* Hf5C3Sn2 (C2/m), neutral vacant hafnium site (site 3 of 3), supercell of 30 atoms: HSE06 density of states N(E) averaged over approximately E_F ± 0.4 eV 0.250 states/eV per atom
* CaIrPtSi2 (Cmme), substitutional silver on the iridium site, substituted fraction x = 1/6: HISS density of states N(E) averaged over approximately E_F ± 0.4 eV 0.270 states/eV per atom